r2SCAN+rVV10 predicts that BaTlBi in P3m1 has an electron effective mass of 0.24 m_e.
DFT (r2SCAN) predicts that PdRhO4 in P2_1/c has a resistivity times mean free path along worst axis of 173 ×10⁻¹⁶ Ω m² and a spin polarisation of current of -100 %.
DFT (r2SCAN) predicts that HfNi2Ga5 in I4/mmm has a states at Fermi level with spin-orbit coupling of 0.30 per eV per atom.
DFT (r2SCAN) gives Tb2ReC2 in Pnma a formation energy of -0.6 eV/atom.
r2SCAN+U predicts that LaMnGaO5 in Pbam has an electrons per atom (filled shells, La 5d) of 1.1, a band centre from the valence band top (filled shells, La 5d) of -2.56 eV, an electrons per atom (filled shells, La 4f) of 0.2, a band centre from the valence band top (filled shells, La 4f) of -1.67 eV, an electrons per atom (filled shells, Mn 3d) of 4.8 and a band centre from the valence band top (filled shells, Mn 3d) of -3.81 eV.
hybrid DFT (HSE06) predicts that FeW(PO4)2 in P2_1/m has a sizes of the largest moments within atomic spheres (Fe) of 3.37 μB and a sizes of the largest moments within atomic spheres (W) of 0.94 μB.
DFT (r2SCAN) predicts that NaTlBeCl4 in P2_1/m has a r2SCAN gap without the coupling of 4.83 eV.
r2SCAN+U gives FeInGaF6 in C2 a nearest neighbours (Ga–F) of 1.89 Å, a nearest neighbours (Fe–F) of 2.07 Å and a nearest neighbours (In–F) of 2.74 Å.
r2SCAN+rVV10 gives NaMn(SCN)3·3H2O in P-3 an energy above hull of 151 meV/atom, a cohesive energy of 4.30 eV/atom and a density of 1.93 g/cm³.
DFT (r2SCAN) predicts that Rb5AuO in C2/c has a resistivity times mean free path along worst axis of 109 ×10⁻¹⁶ Ω m².
r2SCAN+U gives Ba3Ti2VO9 in C2/m a nearest neighbours (V–O) of 1.85 Å, a nearest neighbours (Ti–O) of 1.94 Å and a nearest neighbours (Ba–O) of 2.79 Å.
DFT (r2SCAN) predicts that Sc2Mn3Ru in P63/mmc has a states at the Fermi level per eV per atom of its element (Sc 3d) of 0.59, a states at the Fermi level per eV per atom of its element (Mn 3d) of 0.50 and a states at the Fermi level per eV per atom of its element (Ru 4d) of 0.33.